Calculated properties

formula	symmetry	case	functional	remark	result
monoclinic Na6H2ClF3	Cm, no. 8	-	HSE06	-	energy of mixing ΔE_mix (reference states: Na3HF2 and Na3HCl2, both in space group P-3m1) 38.88 meV/atom
tetragonal Ru4Ir4Co (1 0 0)	I4/mmm, no. 139	8.0 Å thick film	GGA-PBEsol	-	mean nearest-neighbour distance 2.550 Å; vertical distance between the film's topmost and bottommost nuclei 6.477 Å; smallest interatomic separation 2.518 Å
YRh4NiGa2	P4/mmm	neutral Rh-on-Ni antisite, 32-atom cell	r²SCAN	-	average outward displacement of the defect's nearest neighbors 0.050 Å; largest host-atom relaxation distance 0.054 Å
orthorhombic Ti3V (1 1 0)	Cmcm, no. 63	10.8 Å thick film	r²SCAN	-	surface energy γ 2.18 J m-2
orthorhombic Ta3MoSi2	Fmm2, no. 42	H_i⁰, 36-atom supercell, elemental reference states	PET-OMat-S (machine-learned potential)	-	defect formation energy -0.33 eV
monoclinic WMoSTe3	Cm, no. 8	As_Te (site 1 of 3), 1-in-12 replacement	r²SCAN	doubtful: the moment doesn't fit the electron count, so bands are partly filled on this k-mesh	M_tot per cell 0.746 μ_B; largest local magnetic moment (spin contribution) 0.147 μ_B
tetragonal MgSc4Ag5	P4/mmm, no. 123	-	r²SCAN	-	lattice constant a 3.387 Å; cell parameter along the c axis 17.09 Å
tetragonal Rb2SnBr2Cl4	I4/mmm, no. 139	-	HSE06	-	volume per atom 32.5 Å³/atom